* monoclinic Ga₂O₃, Ag atom occupying a Ga lattice site (AgGa), charge 0, spin 1, on the Ga site with 6 O at a mean 2.00 Å, about Cs symmetry, nucleus: Ga with 4 O at 1.83 to 1.86 Å, 3.36 Å from the atom with the most spin, mean of 2 alike: HSE06 quadrupole coupling eQVzz/h of ⁶⁹Ga 13.0 MHz, field-gradient asymmetry η 0.73, net spin on the atom (in its Voronoi cell) 0.001 electrons, net s spin on the atom (in its PAW sphere) -0.001 electrons, net p spin on the atom (in its PAW sphere) -0.001 electrons, net d spin on the atom (in its PAW sphere) 0.003 electrons
* wurtzite GaN (space group P6₃mc), F atom occupying a N lattice site neighboring an In atom occupying a Ga lattice site (FN–InGa), charge +1, spin 1/2, about Cs symmetry, nucleus: Ga with 4 N at 1.93 to 1.97 Å, 5.52 Å from the atom with the most spin, mean of 2 alike: r²SCAN on HSE06 geometries (remark: this charge is never the stable one) quadrupole coupling eQVzz/h of ⁶⁹Ga 8.42 MHz, net spin on the atom (in its Voronoi cell) 0.003 electrons